Calculated properties

| Crystal | Method | Work of separation per unit area [J m⁻²] | Shortest interatomic distance across the interface [Å] | Interfacial dipole [eV] |
|---|---|---|---|---|
| F-43m gallium nitride (110) covered by P6_3mc beryllium oxide (11-20) | r2SCAN+rVV10 | 0.694 | 1.64 | 0.302 |